First-principles data

methylated amorphous SiO2 (a model of SiOCH), with 2.8 Si-CH3 and 1.4 OH per nm², reaction O-H* + SiMe2(tBu)(NMe2) → O-SiMe2(tBu)* + HNMe2 (SiMe2(tBu)(NMe2) = (tert-butyl)(dimethylamino)dimethylsilane), 1.45 nm² cell, gas at 10 Pa by transition-state theory on r2SCAN+rVV10 (remark: this method missed its lab check on sticking probabilities; one patch of a glass that a learned potential made; the slab may have a lower form) => Arrhenius Ea of the reaction from the adsorbed state at 250 °C 0.66 eV, log₁₀ of the Arrhenius prefactor for the surface reaction starting from the adsorbed state, in s⁻¹, at 250 °C 11.5, log10 of the surface reaction rate constant relative to the adsorbed state, k in s⁻¹, T = 250 °C 5.1, log10 of the rate constant of the reverse reaction in s⁻¹ at 250 °C -1.8, log10 γ (γ = reaction probability per collision) at 250 °C -6.7
gas-phase reaction SeMe → Se + Me by a collision-limit estimate on PBE0-D3(BJ) (remark: not checked against measurements) => log10(k∞,max/s⁻¹) at 200 °C -13.4, log10(k∞,max/s⁻¹) at 300 °C -8.2, log10(k∞,max/s⁻¹) at 400 °C -4.6
wurtzite gallium(III) nitride, Au-on-Ga substitution (AuGa), most stable configuration of each charge state by DD-r2SCAN (remark: not checked against measurements) => relaxation volume (charge state +1, electron reservoir at the VBM) 7.9 Å³, relaxation volume for q = +1, EF at the CBM 14.0 Å³, ∂E^f/∂ε_biax, (001) plane, tensile ε > 0, q = +1, EF = VBM -176 meV/%, first derivative of the defect formation energy with respect to tensile strain, [100] uniaxial stress, q = +1, Fermi level pinned at the top of the valence band -59 meV/%
HF adsorbed on fluorinated wurtzite ZnO(0001), with 5.6 bridging F per nm², coverage 0.92 per nm², intact by RPBE-D3//r2SCAN+rVV10 (remark: not checked against measurements; the slab has an unscreened polarization field; a bond of the surface opens) => Ead (negative values indicate attraction to the surface) -0.83 eV
zinc blende boron phosphide (space group F-43m), Ni-on-B substitution (NiB), optimal growth conditions for doping, Ni at -0.66 eV and B at -0.66 eV on a chemical-potential scale where the pure elements are 0 by r2SCAN with HSE06 band edges (remark: not checked against measurements) => ΔEf(q = +1) with the Fermi energy at the VBM 2.19 eV, ΔEf(q = 0) with the Fermi energy at the VBM 2.72 eV, ΔEf(q = -1) with the Fermi energy at the VBM 4.05 eV, ΔEf(q = -2) with the Fermi energy at the VBM 5.99 eV, defect formation energy at mid-gap 2.72 eV
the gas-phase dissociation RuOCl2 → RuOCl + Cl by CCSD(T)//ωB97X-D3(BJ) (remark: not checked against measurements; some of this molecule's thresholds have a large triples correction; a ground state's spin is unsure; spin-contaminated) => BDE at 0 K 3.60 eV
CCCCC on the mixed aluminum/nickel-terminated NiAl (110) surface by r2SCAN+rVV10//rev-vdW-DF2 (remark: the same calculation in rev-vdW-DF2 missed its lab check) => ΔEf [CH4(g)/H2(g) reference] 10.42 eV
dissociation of adsorbed cyclo[CH2CH2CH2CH2CHCH] into cyclo[CH2CH2CH2CHCHCH]* and H* on Cu(111) by rev-vdW-DF2 => C-H bond length in the transition state (breaking bond) 1.69 Å, transition-state imaginary-mode wavenumber with immobile slab atoms, sign dropped 920 cm^-1, q_Bader(ads) at the TS -0.22 e, ΔE_ZPE‡ for the forward reaction -0.20 eV
pristine Ru(0001), surface Ru atom (bonded to 9 Ru, and to O of the adsorbate; 0.1 Å above the adsorbate-free surface's top heavy atom; one of 3 alike) beside reacted N2O (split into N2 (on Ru) and O (on Ru)), at a coverage of 0.99/nm² by r2SCAN ΔSCF on r2SCAN+rVV10 geometries (remark: other products may be lower) => Fermi-referenced Ru 3d5/2 XPS binding energy calibrated to a single measured peak 279.98 eV, ΔEB(Ru 3d5/2) relative to the substrate line -0.02 eV, ΔBE_initial(Ru 3d5/2) vs. substrate peak 0.06 eV, Ru 3d5/2 XPS shift due to final-state effects, measured from the substrate's own peak -0.08 eV
ruthenium aluminide (RuAl) (space group Pm-3m), shear displacement of 1/2[1-11] across the (110) slip plane, εxx = εyy = +2%, with x and y in the plane by LDA on r2SCAN geometries (remark: not checked against measurements) => unstable stacking energy, atoms relaxed laterally as well as along the fault normal 1009 mJ/m²
aqueous [Fe(C7H3NO4)(H2O)3]⁺ ion, octahedral, sextet, ligand bound by 2 carboxyl O and 1 ring N; ligand, in any protonation state: dipicolinate by ωB97M-V/SMD//B3LYP-D4 with 12 explicit outer waters (remark: a structure keeps a stray imaginary mode) => intrinsic atomic orbital charge summed over the explicit outer waters 0.38 e
molybdenum (Mo) (space group Im-3m), Al_Mo-O_i pair, supercell with 108 lattice sites by RPBE on rescaled r2SCAN geometries (remark: not checked against measurements; the interaction reaches far, so further shells and periodic images may matter; only an order of magnitude, with no vibrational entropy) => log₁₀ K_pair at 100 °C (dilute-limit equilibrium ratio of pair concentration to the product of isolated-solute concentrations, all per host atom) 13.3, log₁₀ K_pair at 400 °C (dilute-limit equilibrium ratio of pair concentration to the product of isolated-solute concentrations, all per host atom) 7.5
gas-phase dissociative ionization e⁻ + IrMeF → IrF⁺ + CH3 + 2 e⁻ by ωB97M-V//ωB97X-D3(BJ) (remark: not checked against measurements; a ground state's spin is unsure) => Eth (thermochemical, 0 K) 12.09 eV
gaseous WF3(NH2)⁺, doublet, cation of: amidotrifluorotungsten by ωB97X-D3(BJ) => energy of zero-point vibrations 0.888 eV, lowest harmonic vibrational frequency 68 cm^-1, highest harmonic frequency ω_max 3562 cm^-1
dipolar dissociation (DD) channel e⁻ + BClBr2 → Cl⁻ + [BBr2]⁺ + e⁻ (gas phase) by CCSD(T)//ωB97X-D3(BJ) (remark: not checked against measurements) => Eth (thermochemical, 0 K) 8.58 eV
Σ83 (735)[11-2] symmetric tilt grain boundary in diamond-cubic Ge by HSE06 hybrid DFT (remark: from thin grains and few k-points, so it can be tenths of an eV off; may depend on the cell's size) => calculated energy gap Eg 0.00 eV
cubic diamond (carbon), substitutional Pd dopant (PdC), 1×10²⁰ cm⁻³ of defects in the +2 charge state, neglecting phonon-carrier scattering by r2SCAN + T-matrix and Boltzmann transport (remark: this method missed its lab check on dopants that give free carriers) => lattice thermal conductivity at 300 K with defect scattering from the mass difference only 539 W/mK, LTC at 300 K with the defect modelled solely by changes in interatomic force constants 877 W/mK
GaAl7N8 (space group Cm), interstitial Mg, an ordered alloy by HSE06 hybrid DFT (remark: a lower state may be missing; the carriers may be the host's own; the host's gap may be too narrow; this method missed its lab check) => (0/2+) thermodynamic transition level above the valence band edge 4.32 eV, (0/2+) thermodynamic transition level below the conduction band edge 0.91 eV
interstitial hydrogen in amorphous indium gallium zinc oxide (In:Ga:Zn = 1:1:2) by DD-PBE0 (remark: a learned potential made the glass; not checked against measurements; leaves out levels buried in the valence band; some of its traps are shallow in r2SCAN, and may ionise in a larger cell) => standard deviation over sites of the filled Kohn-Sham defect level (charge -1, as a hydroxyl beside two trapped electrons) 0.45 eV
TiN(111), with a full layer of NH in the places of the next N, Cl atom (in ClMoO2; bonded to Mo; accepting 2 H bonds from N) of the adsorbed product of the step N-H* + MoO2Cl2 → N-MoO2Cl* + HCl, coverage 1.08 per nm² by PBEsol ΔSCF on r2SCAN+rVV10 geometries (remark: its lab check passed, but had no case like this; an idealized termination; the product may have lower forms) => Fermi-referenced Cl 2p3/2 XPS binding energy calibrated to a single measured peak 199.54 eV
wurtzite AlN with Mg on 16.7% of the cation sites and Ta on 8.33% of the cation sites, (0001) film at -3% biaxial strain, one quasi-random Al36Mg8Ta4N48 cell by r2SCAN meta-GGA (remark: not checked against measurements) => lattice parameter a 3.088 Å, cell length c 5.140 Å
Si-O scission intermediate (SiO2 model cluster: Si(OH)3-OSi(OH)3, etching species: HF2⁻, solvent: water), 6 further explicit waters, etchant at 1 mol/L, associative path; at this point: adduct by ωB97M-V/SMD//B3LYP-D4 => Wiberg index of the scissile Si–O bond to the leaving group 0.56, intrinsic atomic orbital (IAO) charge on the Si center 1.91 e, net atomic charge of the leaving O from IAO population analysis -1.05 e, Wiberg bond order of the new Si–F bond 0.47
AlMe3 adsorbed on amorphous Si3N4 with 4.3 F and 4.3 NH per nm², not dissociated, surface concentration 0.86E14 cm-2 by r2SCAN+rVV10 (remark: not checked against measurements; one small patch, and a learned potential made the glass; counts from the monomer, though the vapour can be largely dimers; the surface is metastable, as it has a lower form) => Ead (negative values indicate attraction to the surface) -1.07 eV
single Ru atom on suspended pristine single-layer h-BN, 4% biaxial tension applied by RPBE on r2SCAN+rVV10 geometries (remark: not checked against measurements) => trans-sheet penetration energy barrier measured from the as-landed position 4.59 eV